First-principles data

monoclinic CoVB8 [P2/m]
functional: r2SCAN
ρ: 4.39 g/cm3
energy above the convex hull of competing phases: 82 meV per atom
crystal binding energy relative to isolated atoms: 6.11 eV/atom
density of states at the Fermi energy: 0.20 per eV per atom

tetragonal EuOI [P4/nmm]
functional: r2SCAN
ρ: 6.33 g/cm3
energy above the convex hull of competing phases: -77 meV per atom
crystal binding energy relative to isolated atoms: 4.58 eV/atom
density of states at the Fermi energy: 0.73 per eV per atom

orthorhombic LiVO5As [Cmme]
functional: r2SCAN+U
remark: the magnetic order is undecided
total magnetic moment per atom: 0.12 μB per atom

triclinic C2H4O2Se [P-1]
functional: r2SCAN+D4
mean atomic volume: 11.3 Å^3/atom